Calculated properties

| Crystal | Space group | System | Theory | Result |
|---|---|---|---|---|
| ordered Ge0.75Si0.25 | P3m1, trigonal | uniaxial ε_[0001] = -1.5%, ε⊥ = 0 | PBE | strain energy per atom 2.722 meV per atom; uniaxial stress (tension positive) -2.504 GPa |
| ordered InAs0.5P0.5 | P-4m2, tetragonal | (001) in-plane biaxial strain of -2.4% | GFN1-xTB (tight binding) | strain energy per atom 6.278 meV per atom; average in-plane stress (tensile positive) -1.563 GPa |
| Hf4TiCN4 | R3m | +0.75% uniaxial strain along [11-20] | SevenNet-l3i5 (machine-learned potential) | strain energy per atom 0.607 meV per atom; uniaxial stress (tension positive) 2.258 GPa |
| Si3Ge2Sn | Imm2, orthorhombic | ε_biax = +2.4% in the (001) plane, all other strains zero | r2SCAN | strain energy per atom 13.73 meV per atom; average in-plane stress (tensile positive) 3.867 GPa |